First-principles data

[DFT-LDA] tetragonal Zn2Ni4La (#139): cell volume per atom = 13.4 Å^3/atom